First-principles data

## orthorhombic TeTiZr [Pnma, no. 62]
r2SCAN meta-GGA results
free-carrier plasma frequency: 2.25 eV
root-mean-square Fermi velocity: 3.04 ×10⁵ m/s
resistivity–mean free path product (ρλ): 32.8 ×10⁻¹⁶ Ω m²
min. plasma freq.: 2.04 eV
largest principal value of ωp: 2.43 eV
product of bulk resistivity and mean free path (ρ0λ) along the optimal axis: 29.5 ×10⁻¹⁶ Ω m²

## tetragonal Ir5Rh4V4 [I4/m, no. 87]
r2SCAN meta-GGA results
average QTAIM charge of V: 1.30 e
average QTAIM charge of Rh: -0.43 e
average QTAIM charge of Ir: -0.69 e